Simulation summary

Q: What does GGA-PBEsol give for Mg2BeCdS4 (space group R3m)?
A: The CBM effective mass is 0.30 m0.